Compound, Symmetry, Case, Theory, Remark, Result
rhombohedral lanthanum aluminium oxide, "R3̄c, No. 167", "aluminum-site vacancy, total spin moment of 1 μB in the 0 charge state and 0 μB in the -1 charge state", HSE06, the same atoms are lower as another defect; one charge is never the lowest (negative U); from an extrapolated curve; such values missed their lab check, "relaxation energy in charge state 0, from the equilibrium geometry of charge state -1 1.34 eV; Huang–Rhys factor on the q = 0 potential energy surface, starting from the q = -1 structure 51"
diamond cubic elemental silicon, -, "substitutional carbon atom paired with interstitial iron, net spin moment: 3 μB for charge +1, 2 μB for charge 0, metastable defect configuration for charge 0", HISS, the pair isn't bound at some charges; such values missed their lab check, "relaxation energy in charge state +1, from the equilibrium geometry of charge state 0 0.05 eV; Huang–Rhys factor on the q = +1 potential energy surface, starting from the q = 0 structure 2.2; accepting-mode phonon energy ħΩ for charge state +1, along the +1/0 configuration coordinate 25 meV; relaxation energy in charge state 0, from the equilibrium geometry of charge state +1 0.04 eV; Huang–Rhys factor on the q = 0 potential energy surface, starting from the q = +1 structure 1.7; accepting-mode phonon energy ħΩ for charge state 0, along the +1/0 configuration coordinate 21 meV"
zinc blende gallium monoarsenide, "F4̄3m, No. 216", "interstitial molybdenum, total spin moment of 2 μB in the +2 charge state and 1 μB in the +1 charge state", HISS, such values missed their lab check, "relaxation energy in charge state +2, from the equilibrium geometry of charge state +1 0.17 eV; Huang–Rhys factor on the q = +2 potential energy surface, starting from the q = +1 structure 11; accepting-mode phonon energy ħΩ for charge state +2, along the +2/+1 configuration coordinate 14 meV; relaxation energy in charge state +1, from the equilibrium geometry of charge state +2 0.17 eV; Huang–Rhys factor on the q = +1 potential energy surface, starting from the q = +2 structure 10; accepting-mode phonon energy ħΩ for charge state +1, along the +2/+1 configuration coordinate 16 meV"
α-gallium mononitride, -, "aluminum on the gallium site paired with iron on the gallium site, total spin moment of 5 μB in the 0 charge state and 4 μB in the -1 charge state", DD-r²SCAN, such values missed their lab check, "relaxation energy in charge state 0, from the equilibrium geometry of charge state -1 0.58 eV; Huang–Rhys factor on the q = 0 potential energy surface, starting from the q = -1 structure 8.0; accepting-mode phonon energy ħΩ for charge state 0, along the 0/-1 configuration coordinate 67 meV; relaxation energy in charge state -1, from the equilibrium geometry of charge state 0 0.56 eV; Huang–Rhys factor on the q = -1 potential energy surface, starting from the q = 0 structure 8.1; accepting-mode phonon energy ħΩ for charge state -1, along the 0/-1 configuration coordinate 63 meV"
hafnium zirconate, "Pc, No. 7", "tungsten on the hafnium site paired with interstitial hydrogen, net spin moment: 2 μB for charge +1, 1 μB for charge 0, metastable defect configuration for charge 0", DD-r²SCAN, a lower electronic state was found; such values missed their lab check, "relaxation energy in charge state +1, from the equilibrium geometry of charge state 0 1.38 eV; Huang–Rhys factor on the q = +1 potential energy surface, starting from the q = 0 structure 41; accepting-mode phonon energy ħΩ for charge state +1, along the +1/0 configuration coordinate 29 meV; relaxation energy in charge state 0, from the equilibrium geometry of charge state +1 0.90 eV; Huang–Rhys factor on the q = 0 potential energy surface, starting from the q = +1 structure 32; accepting-mode phonon energy ħΩ for charge state 0, along the +1/0 configuration coordinate 22 meV"
α-quartz silicon(IV) oxide, "P3₂21, No. 154", "phosphorus on the silicon site paired with interstitial hydrogen, total spin moment of 0 μB in the 0 charge state and 1 μB in the -1 charge state", DD-r²SCAN, one charge is never the lowest (negative U); from an extrapolated curve; such values missed their lab check, "relaxation energy in charge state -1, from the equilibrium geometry of charge state 0 4.17 eV"
magnesium monoxide, "Fm3̄m, No. 225", "nitrogen on the oxygen site, total spin moment of 1 μB in the +2 charge state and 2 μB in the +1 charge state", HISS, one charge is never the lowest (negative U); a lower electronic state was found; from an extrapolated curve; such values missed their lab check, "relaxation energy in charge state +2, from the equilibrium geometry of charge state +1 2.47 eV"
monoclinic ZrO2, P21/c, "C on O's site, on the O site with 3 Zr neighbours at a mean 2.09 Å, net spin 0 μB at charge +6 and 1 μB at charge +5", r2SCAN, it has rearranged away from the named sites; one charge is never the lowest (negative U); an unsure charge correction; from an extrapolated curve; such values missed their lab check, "relaxation energy in charge state +5, from the equilibrium geometry of charge state +6 1.43 eV; Huang–Rhys factor on the q = +5 potential energy surface, starting from the q = +6 structure 26"
zinc blende aluminium arsenide, -, "interstitial hydrogen, total spin moment of 0 μB in the +1 charge state and 1 μB in the 0 charge state", r2SCAN, a lower electronic state was found; one charge is never the lowest (negative U); from an extrapolated curve; such values missed their lab check, "relaxation energy in charge state 0, from the equilibrium geometry of charge state +1 0.90 eV"
wurtzite aluminium nitride, -, "chromium on the aluminum site, total spin moment of 4 μB in the -1 charge state and 5 μB in the -2 charge state", HSE06, such values missed their lab check, "relaxation energy in charge state -1, from the equilibrium geometry of charge state -2 0.75 eV; Huang–Rhys factor on the q = -1 potential energy surface, starting from the q = -2 structure 14; accepting-mode phonon energy ħΩ for charge state -1, along the -1/-2 configuration coordinate 45 meV; relaxation energy in charge state -2, from the equilibrium geometry of charge state -1 0.70 eV; Huang–Rhys factor on the q = -2 potential energy surface, starting from the q = -1 structure 14; accepting-mode phonon energy ħΩ for charge state -2, along the -1/-2 configuration coordinate 41 meV"
indium gallium zinc oxide, "P2/m, No. 10", "lithium on the zinc site paired with tin on the gallium site, ordered cations, spin moment of 1 μB in the +1 charge state and 0 μB in the 0 charge state", HSE06, from an extrapolated curve; such values missed their lab check, "relaxation energy in charge state +1, from the equilibrium geometry of charge state 0 0.91 eV; Huang–Rhys factor on the q = +1 potential energy surface, starting from the q = 0 structure 28"
rutile titanium(IV) oxide, "P4₂/mnm, No. 136", "chromium on the titanium site, total spin moment of 2 μB in the 0 charge state and 3 μB in the -1 charge state", HISS, depends on the cell's size; such values missed their lab check, "relaxation energy in charge state 0, from the equilibrium geometry of charge state -1 1.01 eV; Huang–Rhys factor on the q = 0 potential energy surface, starting from the q = -1 structure 21; accepting-mode phonon energy ħΩ for charge state 0, along the 0/-1 configuration coordinate 41 meV; relaxation energy in charge state -1, from the equilibrium geometry of charge state 0 1.28 eV; Huang–Rhys factor on the q = -1 potential energy surface, starting from the q = 0 structure 27; accepting-mode phonon energy ħΩ for charge state -1, along the 0/-1 configuration coordinate 41 meV"
argutite (germanium(IV) oxide), -, "silver on the germanium site, net spin moment: 0 μB for charge +1, 1 μB for charge 0, metastable defect configuration for charge +1", DD-r²SCAN, such values missed their lab check, "relaxation energy in charge state +1, from the equilibrium geometry of charge state 0 0.90 eV; Huang–Rhys factor on the q = +1 potential energy surface, starting from the q = 0 structure 13; accepting-mode phonon energy ħΩ for charge state +1, along the +1/0 configuration coordinate 63 meV; relaxation energy in charge state 0, from the equilibrium geometry of charge state +1 0.98 eV; Huang–Rhys factor on the q = 0 potential energy surface, starting from the q = +1 structure 14; accepting-mode phonon energy ħΩ for charge state 0, along the +1/0 configuration coordinate 66 meV"
zinc blende GeSi, "F4̄3m, No. 216", "interstitial hydrogen paired with interstitial oxygen, ordered-alloy cell, spin magnetization 0 μB with defect charge +1 and 1 μB with defect charge 0, defect charge 0 taken in a metastable atomic arrangement", DD-r²SCAN, one charge is never the lowest (negative U); depends on the cell's size; such values missed their lab check, "relaxation energy in charge state +1, from the equilibrium geometry of charge state 0 0.04 eV; Huang–Rhys factor on the q = +1 potential energy surface, starting from the q = 0 structure 2.0; accepting-mode phonon energy ħΩ for charge state +1, along the +1/0 configuration coordinate 18 meV; relaxation energy in charge state 0, from the equilibrium geometry of charge state +1 0.02 eV; Huang–Rhys factor on the q = 0 potential energy surface, starting from the q = +1 structure 1.5; accepting-mode phonon energy ħΩ for charge state 0, along the +1/0 configuration coordinate 12 meV"
diamond-cubic Ge, Fd-3m, "C on Ge's site next to N on Ge's site, net spin 1 μB at charge 0 and 0 μB at charge -1", DD-r²SCAN, such values missed their lab check, "relaxation energy in charge state 0, from the equilibrium geometry of charge state -1 0.11 eV; Huang–Rhys factor on the q = 0 potential energy surface, starting from the q = -1 structure 5.5; accepting-mode phonon energy ħΩ for charge state 0, along the 0/-1 configuration coordinate 21 meV; relaxation energy in charge state -1, from the equilibrium geometry of charge state 0 0.11 eV; Huang–Rhys factor on the q = -1 potential energy surface, starting from the q = 0 structure 5.5; accepting-mode phonon energy ħΩ for charge state -1, along the 0/-1 configuration coordinate 21 meV"
clausthalite (lead monoselenide), -, tin on the selenium site, r²SCAN+rVV10 with HSE06 band edges, "a lower state may be missing; a charge may not be stable; unreliable, as a larger cell changes the relaxation energy greatly; this method missed its lab check on levels", E_rel (e⁻ capture at q = -1) 0.12 eV